Relaxed structures from a DFT study of Ga on Al's site at the Sb core of the 30° Shockley partial in AlSb (F-43m)

They can include metastable forms and reference structures, such as a clean host or a free molecule. Learned potentials proposed many of the starting structures, and made any amorphous part.

The defect in the dipole's cell (Al287GaSb288, charge -2), relaxed in r2SCAN:
576
Lattice="23.3494 -21.4254 1.0394 22.1577 21.4254 -0.9375 0 0 17.4789" pbc="T T T"
Sb 13.615 10.238 -0.404
Al 16.156 11.123 -0.268
Al 31.304 11.151 -0.334
Sb 18.736 6.678 -0.218
Sb 26.319 6.67 -0.185
Al 21.264 7.561 -0.182
Al 28.833 7.56 -0.243
Sb 21.237 10.236 -0.195
Sb 28.8 10.23 -0.246
Al 23.763 11.126 -0.189
Sb 16.185 13.806 -0.239
Al 18.724 14.693 -0.16
Al 26.288 14.697 -0.178
Al 26.393 3.998 -0.126
Sb 23.766 13.8 -0.147
Sb 18.787 17.369 -0.067
Sb 26.316 17.37 -0.089
Al 16.567 0.441 0.024
Al 21.325 18.278 -0.038
Sb 14.108 -0.498 0.105
Al 29.274 -3.122 0.247
Al 14.144 -3.178 0.278
Sb 31.917 -7.567 0.419
Sb 34.467 -3.912 0.411
Al 11.697 -6.859 0.477
Al 34.448 -6.618 0.519
Sb 11.71 -4.234 0.49
Sb 9.145 -7.623 0.644
Al 6.67 -3.136 0.793
Al 37.028 -3.067 0.905
Sb 6.736 -0.454 1.028
Al 4.277 0.469 1.063
Sb 44.864 -0.466 1.162
Al 42.378 0.448 1.227
Sb 4.617 3.131 1.334
Sb 37.193 -0.405 1.36
Al 7.202 3.965 1.44
Sb 7.25 6.658 1.513
Al 37.582 4.08 1.611
Sb 37.625 6.741 1.649
Al 9.799 7.529 1.705
Sb 12.446 3.053 1.831
Sb 35.074 3.259 1.804
Al 32.592 7.621 1.798
Sb 32.577 10.278 1.824
Al 12.347 11.163 1.757
Al 14.972 3.987 1.948
Sb 14.916 6.67 1.863
Sb 30.1 6.678 1.933
Sb 17.434 10.24 1.93
Al 27.542 11.123 1.948
Al 30.163 4.003 1.999
Sb 22.537 6.673 2.01
Al 17.45 7.561 1.954
Al 25.057 7.56 2.001
Sb 25.024 10.232 1.992
Al 19.968 11.126 1.988
Sb 19.982 13.803 2.027
Sb 27.536 13.791 1.988
Al 22.511 14.696 2.047
Sb 10.448 -0.689 2.11
Sb 32.743 -0.454 2.115
Sb 20.091 3.113 2.057
Sb 27.658 3.106 2.064
Al 22.608 3.999 2.072
Sb 22.556 17.371 2.139
Al 25.081 18.281 2.118
Sb 17.791 -0.46 2.237
Sb 25.309 -0.462 2.214
Al 20.277 0.443 2.214
Al 27.817 0.433 2.176
Al 12.846 0.421 2.254
Sb 20.398 -18.298 2.393
Al 22.922 -17.394 2.361
Sb 22.996 -14.717 2.44
Al 22.997 -6.692 2.441
Sb 22.936 -4.018 2.366
Al 17.897 -3.133 2.377
Al 25.457 -3.134 2.374
Al 17.979 -13.806 2.499
Al 25.527 -13.828 2.456
Sb 17.983 -11.137 2.524
Sb 25.552 -11.15 2.481
Al 20.501 -10.251 2.476
Al 28.089 -10.273 2.538
Sb 20.478 -7.578 2.455
Sb 28.079 -7.592 2.5
Al 15.441 -6.718 2.522
Sb 15.405 -4.048 2.462
Sb 30.568 -4.016 2.475
Al 33.094 -3.079 2.527
Al 12.956 -10.32 2.644
Al 30.61 -6.695 2.579
Al 10.437 -3.312 2.647
Al 35.056 0.72 2.613
Sb 33.171 -11.193 2.689
Sb 12.956 -7.675 2.654
Sb 35.719 -7.562 2.736
Al 7.891 -6.736 2.85
Sb 7.899 -4.078 2.935
Al 38.268 -6.705 2.976
Sb 38.325 -4.025 3.066
Al 40.888 -3.147 3.167
Sb 3.032 -0.462 3.222
Al 8.183 0.371 3.196
Al 0.556 0.456 3.288
Sb 41.142 -0.476 3.398
Al 38.649 0.398 3.501
Sb 8.523 3.033 3.611
Sb 38.802 3.1 3.746
Sb 11.083 6.597 3.915
Al 36.374 7.616 3.857
Al 11.098 3.884 3.967
Al 33.873 4.183 4
Sb 33.834 6.821 3.991
Al 13.613 7.543 4.024
Sb 13.617 10.242 3.966
Al 31.317 11.146 4.031
Al 28.839 7.571 4.123
Sb 28.806 10.24 4.122
Al 16.155 11.132 4.104
Sb 16.177 13.817 4.135
Sb 16.28 3.109 4.168
Sb 31.431 3.108 4.171
Al 18.803 4.002 4.224
Al 26.391 3.998 4.243
Sb 18.737 6.678 4.152
Sb 26.326 6.672 4.184
Al 21.264 7.561 4.188
Sb 21.239 10.236 4.174
Al 23.764 11.128 4.181
Sb 23.771 13.801 4.219
Al 18.718 14.696 4.216
Al 26.293 14.701 4.187
Al 31.524 0.411 4.325
Sb 23.881 3.107 4.269
Sb 18.773 17.373 4.317
Sb 26.335 17.372 4.269
Al 21.312 18.279 4.34
Sb 21.539 -0.454 4.412
Sb 29.025 -0.463 4.406
Al 16.508 0.44 4.392
Al 24.042 0.435 4.391
Sb 24.164 -18.293 4.54
Al 21.664 -3.126 4.542
Sb 14.034 -0.476 4.482
Al 19.147 -17.401 4.595
Al 26.71 -17.395 4.565
Sb 26.788 -14.717 4.643
Al 21.738 -13.826 4.633
Sb 24.265 -7.584 4.637
Al 19.213 -6.69 4.641
Sb 19.157 -4.018 4.572
Sb 26.736 -4.028 4.583
Al 14.124 -3.153 4.631
Al 29.26 -3.126 4.625
Sb 19.218 -14.721 4.669
Al 29.34 -13.858 4.731
Sb 29.369 -11.166 4.735
Sb 21.756 -11.148 4.661
Al 16.726 -10.251 4.72
Al 24.282 -10.26 4.662
Sb 16.703 -7.584 4.707
Al 26.794 -6.703 4.669
Sb 14.219 -11.156 4.823
Al 31.907 -10.267 4.85
Sb 31.921 -7.568 4.787
Al 11.682 -6.779 4.829
Sb 11.666 -4.135 4.838
Sb 34.485 -3.912 4.776
Al 34.454 -6.62 4.886
Sb 9.152 -7.62 5.009
Al 6.691 -3.121 5.155
Al 35.115 0.719 5.229
Al 37.067 -3.102 5.256
Sb 6.801 -0.449 5.353
Al 4.328 0.456 5.39
Sb 44.811 -0.464 5.566
Al 42.318 0.445 5.638
Sb 37.426 -0.475 5.713
Sb 4.635 3.122 5.693
Al 7.23 3.93 5.802
Sb 7.262 6.633 5.875
Al 37.608 4.083 5.951
Sb 37.634 6.743 6.02
Sb 35.118 3.236 6.129
Al 9.805 7.522 6.068
Al 12.347 11.163 6.126
Sb 10.298 -0.621 6.174
Sb 12.445 3.036 6.211
Sb 14.916 6.668 6.233
Al 32.586 7.639 6.203
Sb 32.574 10.295 6.211
Al 14.959 3.983 6.32
Al 30.153 4.012 6.337
Sb 30.096 6.688 6.304
Al 17.448 7.56 6.322
Sb 17.437 10.24 6.297
Al 27.545 11.129 6.318
Sb 20.089 3.114 6.429
Sb 27.651 3.108 6.434
Al 22.607 3.999 6.444
Sb 22.539 6.673 6.38
Al 25.058 7.562 6.369
Sb 25.026 10.235 6.361
Al 19.97 11.124 6.356
Sb 19.988 13.8 6.394
Sb 27.541 13.798 6.355
Al 22.517 14.697 6.413
Sb 32.962 -0.394 6.468
Sb 22.571 17.371 6.501
Al 25.098 18.283 6.475
Sb 17.764 -0.452 6.6
Sb 25.277 -0.464 6.605
Al 12.675 0.369 6.627
Al 20.259 0.443 6.579
Al 27.775 0.435 6.577
Al 22.912 -17.395 6.735
Sb 22.93 -4.018 6.744
Al 17.878 -3.124 6.745
Al 25.449 -3.135 6.749
Sb 20.385 -18.3 6.767
Sb 22.993 -14.717 6.811
Al 25.525 -13.825 6.827
Sb 20.474 -7.575 6.832
Al 22.993 -6.692 6.816
Sb 15.38 -4.025 6.828
Sb 30.594 -3.994 6.839
Al 17.984 -13.801 6.868
Sb 17.984 -11.132 6.899
Sb 25.555 -11.145 6.85
Al 28.093 -10.266 6.905
Al 20.5 -10.248 6.851
Sb 28.09 -7.583 6.867
Al 15.429 -6.694 6.891
Al 30.624 -6.679 6.945
Al 33.125 -3.045 6.885
Al 12.945 -10.28 7.015
Sb 12.934 -7.626 7.013
Al 10.401 -3.126 6.996
Sb 33.173 -11.199 7.056
Sb 35.715 -7.562 7.109
Al 7.894 -6.716 7.211
Sb 7.911 -4.062 7.298
Al 38.262 -6.701 7.358
Sb 38.308 -4.019 7.464
Al 40.869 -3.137 7.551
Sb 3.076 -0.46 7.562
Al 8.271 0.337 7.59
Al 0.599 0.454 7.638
Sb 41.054 -0.46 7.822
Al 38.551 0.472 7.96
Sb 8.52 3.023 7.997
Sb 38.788 3.147 8.131
Al 36.37 7.62 8.224
Al 11.085 3.89 8.327
Al 33.871 4.062 8.343
Sb 11.084 6.602 8.285
Sb 33.859 6.733 8.349
Sb 13.619 10.244 8.335
Al 13.612 7.546 8.392
Al 31.307 11.174 8.402
Sb 16.273 3.11 8.538
Sb 31.396 3.135 8.529
Sb 18.735 6.679 8.522
Al 28.834 7.569 8.496
Sb 21.24 10.237 8.545
Sb 28.804 10.242 8.492
Al 16.159 11.127 8.472
Sb 16.188 13.81 8.502
Al 31.609 0.472 8.61
Sb 23.879 3.106 8.642
Al 18.794 4.002 8.594
Al 26.391 4.001 8.616
Sb 26.32 6.674 8.556
Al 21.263 7.562 8.558
Al 23.765 11.129 8.55
Sb 23.772 13.803 8.589
Al 18.728 14.695 8.581
Al 26.294 14.705 8.554
Sb 26.334 17.376 8.639
Sb 29.103 -0.453 8.739
Sb 18.794 17.371 8.675
Al 21.335 18.278 8.705
Sb 13.986 -0.461 8.841
Sb 21.5 -0.454 8.793
Al 16.466 0.438 8.757
Al 24.007 0.434 8.774
Sb 24.176 -18.294 8.901
Al 26.722 -17.398 8.919
Sb 19.135 -4.012 8.945
Sb 26.748 -4.021 8.949
Al 21.647 -3.125 8.914
Al 19.149 -17.396 8.973
Sb 19.219 -14.717 9.041
Sb 26.793 -14.718 9.007
Al 21.74 -13.825 9.005
Sb 21.762 -11.147 9.03
Al 24.287 -10.258 9.032
Sb 24.272 -7.582 9.005
Al 19.198 -6.685 9.014
Al 26.801 -6.698 9.035
Al 14.097 -3.13 9.004
Al 29.275 -3.121 8.987
Al 29.345 -13.859 9.083
Sb 29.37 -11.167 9.098
Al 16.714 -10.246 9.091
Sb 16.684 -7.575 9.079
Sb 14.2 -11.139 9.194
Al 31.908 -10.268 9.215
Sb 31.918 -7.57 9.157
Al 11.664 -6.718 9.192
Sb 11.625 -4.071 9.181
Sb 34.468 -3.914 9.151
Al 34.449 -6.62 9.259
Sb 9.147 -7.597 9.375
Al 6.692 -3.124 9.518
Al 37.029 -3.068 9.646
Sb 6.8 -0.448 9.715
Al 4.329 0.458 9.756
Sb 44.879 -0.467 9.923
Al 42.39 0.445 9.979
Sb 37.193 -0.408 10.103
Sb 4.631 3.126 10.059
Al 7.216 3.963 10.148
Sb 7.256 6.658 10.24
Al 37.583 4.079 10.351
Sb 37.627 6.74 10.389
Al 9.804 7.529 10.434
Sb 35.075 3.259 10.543
Al 32.593 7.635 10.536
Al 12.349 11.164 10.495
Sb 12.438 3.046 10.577
Sb 14.915 6.672 10.603
Sb 32.574 10.295 10.561
Sb 10.285 -0.587 10.659
Al 14.951 3.987 10.688
Al 30.165 4.01 10.737
Sb 30.102 6.686 10.672
Al 17.448 7.562 10.693
Al 25.053 7.561 10.741
Sb 17.437 10.242 10.67
Sb 25.024 10.234 10.731
Al 19.97 11.128 10.727
Al 27.542 11.129 10.686
Sb 27.537 13.798 10.724
Sb 20.078 3.111 10.8
Sb 27.66 3.109 10.803
Al 22.599 3.996 10.814
Sb 22.533 6.67 10.751
Sb 19.989 13.806 10.767
Al 22.52 14.701 10.785
Sb 32.744 -0.455 10.852
Al 27.818 0.436 10.914
Sb 22.577 17.377 10.879
Al 25.109 18.287 10.85
Sb 25.31 -0.462 10.952
Sb 17.699 -0.447 10.99
Al 12.664 0.385 11.012
Al 20.211 0.439 10.96
Sb 20.403 -18.3 11.132
Al 22.927 -17.397 11.1
Sb 22.935 -4.018 11.105
Al 17.855 -3.118 11.121
Al 25.456 -3.133 11.113
Sb 23 -14.72 11.179
Al 17.98 -13.804 11.238
Al 25.531 -13.83 11.194
Sb 25.555 -11.152 11.219
Al 20.501 -10.249 11.216
Sb 20.477 -7.577 11.193
Sb 28.081 -7.593 11.235
Al 22.997 -6.691 11.181
Sb 15.352 -4.012 11.203
Sb 30.57 -4.017 11.213
Sb 17.984 -11.134 11.261
Al 28.091 -10.273 11.269
Al 15.412 -6.682 11.266
Al 30.612 -6.696 11.316
Al 33.095 -3.08 11.266
Sb 33.174 -11.193 11.426
Al 12.931 -10.238 11.386
Sb 12.899 -7.569 11.394
Al 10.383 -3.102 11.37
Al 35.056 0.72 11.352
Sb 35.721 -7.561 11.476
Al 7.89 -6.721 11.582
Al 38.27 -6.705 11.716
Sb 7.909 -4.069 11.663
Sb 38.328 -4.025 11.806
Al 40.892 -3.148 11.908
Al 8.219 0.41 11.907
Sb 3.117 -0.455 11.961
Al 0.618 0.448 12.034
Sb 41.145 -0.478 12.143
Al 38.651 0.396 12.242
Sb 8.491 3.072 12.354
Sb 38.807 3.096 12.484
Al 36.369 7.629 12.584
Al 11.068 3.896 12.681
Al 33.873 4.186 12.738
Sb 11.079 6.607 12.657
Sb 33.834 6.825 12.727
Sb 13.618 10.243 12.707
Al 13.61 7.544 12.763
Al 16.156 11.132 12.843
Al 31.317 11.154 12.771
Sb 16.259 3.103 12.909
Sb 31.432 3.109 12.908
Sb 18.729 6.671 12.893
Sb 26.326 6.673 12.922
Al 21.258 7.558 12.929
Al 28.839 7.575 12.862
Sb 21.238 10.234 12.913
Sb 28.806 10.245 12.861
Al 23.764 11.128 12.92
Sb 16.18 13.818 12.875
Al 26.299 14.703 12.927
Sb 23.88 3.106 13.006
Al 18.787 3.994 12.967
Al 26.39 3.998 12.981
Sb 23.776 13.804 12.959
Al 18.722 14.698 12.955
Sb 26.346 17.379 13.015
Sb 21.529 -0.455 13.133
Sb 29.028 -0.463 13.142
Al 24.034 0.434 13.122
Al 31.526 0.412 13.061
Sb 18.782 17.375 13.056
Al 21.323 18.28 13.077
Al 16.4 0.434 13.168
Sb 24.177 -18.296 13.276
Al 19.151 -17.403 13.333
Al 26.722 -17.4 13.289
Sb 19.146 -4.017 13.299
Sb 26.739 -4.03 13.32
Al 21.656 -3.127 13.275
Sb 13.883 -0.468 13.278
Sb 19.222 -14.723 13.405
Sb 26.794 -14.72 13.38
Al 21.742 -13.828 13.371
Sb 21.76 -11.15 13.397
Al 24.285 -10.262 13.4
Sb 16.695 -7.579 13.432
Sb 24.268 -7.586 13.374
Al 19.207 -6.688 13.374
Al 26.797 -6.706 13.406
Al 14.085 -3.132 13.398
Al 29.262 -3.126 13.363
Al 29.34 -13.847 13.451
Sb 29.369 -11.158 13.468
Sb 14.211 -11.138 13.537
Al 16.722 -10.246 13.453
Sb 31.922 -7.566 13.526
Sb 34.485 -3.912 13.515
Al 31.909 -10.265 13.585
Al 11.634 -6.667 13.596
Al 34.455 -6.619 13.625
Sb 11.578 -3.987 13.602
Sb 9.141 -7.608 13.748
Al 6.716 -3.143 13.891
Al 37.067 -3.102 13.994
Al 35.112 0.721 13.967
Sb 6.919 -0.463 14.086
Al 4.42 0.453 14.149
Sb 44.836 -0.462 14.298
Al 42.336 0.445 14.374
Sb 4.637 3.128 14.432
Sb 37.422 -0.475 14.451
Al 7.202 3.995 14.514
Sb 7.253 6.68 14.612
Al 37.609 4.083 14.683
Sb 37.634 6.743 14.743
Al 9.803 7.536 14.806
Sb 35.118 3.237 14.866
Al 32.586 7.637 14.941
Sb 32.573 10.292 14.948
Al 12.348 11.166 14.866
Sb 12.396 3.034 14.953
Sb 14.901 6.652 14.976
Sb 30.095 6.686 15.041
Sb 17.431 10.231 15.037
Al 14.939 3.962 15.062
Al 30.154 4.011 15.074
Sb 22.536 6.67 15.118
Al 17.438 7.549 15.063
Al 25.056 7.558 15.107
Sb 25.022 10.23 15.1
Al 19.966 11.12 15.096
Al 27.541 11.119 15.059
Sb 19.988 13.798 15.133
Sb 27.529 13.787 15.101
Sb 32.961 -0.394 15.207
Sb 20.089 3.111 15.165
Sb 27.651 3.107 15.171
Al 22.607 3.996 15.182
Al 22.517 14.696 15.153
Sb 22.574 17.372 15.242
Al 25.102 18.284 15.218
Sb 17.77 -0.46 15.313
Sb 25.281 -0.467 15.332
Al 20.265 0.44 15.303
Al 27.777 0.434 15.31
Sb 20.392 -18.299 15.506
Al 22.921 -17.398 15.471
Sb 22.997 -14.719 15.549
Al 22.995 -6.694 15.55
Sb 22.932 -4.021 15.473
Al 17.881 -3.131 15.48
Al 25.451 -3.137 15.483
Al 12.64 0.401 15.514
Al 17.986 -13.803 15.601
Al 25.529 -13.827 15.564
Sb 17.986 -11.135 15.627
Sb 25.557 -11.147 15.589
Al 20.503 -10.25 15.584
Al 28.094 -10.267 15.643
Sb 20.477 -7.579 15.561
Sb 28.09 -7.583 15.606
Al 15.432 -6.709 15.626
Sb 15.384 -4.041 15.555
Sb 30.594 -3.994 15.578
Al 33.125 -3.045 15.623
Al 12.943 -10.285 15.734
Sb 12.93 -7.629 15.719
Al 30.624 -6.679 15.684
Sb 33.173 -11.189 15.797
Sb 35.716 -7.559 15.849
Al 10.39 -3.253 15.914
Al 7.884 -6.75 15.96
Al 38.263 -6.7 16.096
Sb 7.878 -4.094 16.063
Sb 38.308 -4.018 16.202
Al 40.869 -3.136 16.287
Sb 3.11 -0.456 16.299
Ga 8.001 0.449 16.369
Al 0.621 0.453 16.372
Sb 41.05 -0.458 16.549
Sb 10.377 -0.66 16.609
Al 38.549 0.476 16.694
Sb 8.457 3.083 16.718
Sb 38.786 3.151 16.866
Sb 11.068 6.603 17.03
Al 36.374 7.603 16.95
Al 11.057 3.893 17.071
Al 33.87 4.058 17.081
Sb 33.859 6.728 17.086
Al 13.605 7.539 17.134
Al 31.607 0.47 17.35
Sb 16.281 3.104 17.274
Sb 31.394 3.133 17.268
Al 18.802 4.003 17.331
Sb 23.882 3.104 17.378
Sb 21.521 -0.458 17.512
Sb 29.1 -0.454 17.478
Al 24.022 0.432 17.503
Sb 24.177 -18.294 17.644
Al 21.659 -3.129 17.646
Al 19.149 -17.394 17.709
Al 26.72 -17.397 17.662
Sb 26.792 -14.718 17.748
Al 21.739 -13.824 17.741
Sb 24.271 -7.582 17.743
Al 19.209 -6.695 17.745
Sb 19.151 -4.023 17.671
Sb 26.746 -4.022 17.687
Sb 19.218 -14.716 17.777
Al 29.339 -13.85 17.833
Sb 29.368 -11.161 17.844
Sb 21.76 -11.147 17.767
Al 16.72 -10.261 17.823
Al 24.286 -10.259 17.77
Sb 16.698 -7.593 17.805
Al 26.801 -6.7 17.775
Sb 14.208 -11.16 17.907
Al 31.906 -10.265 17.957
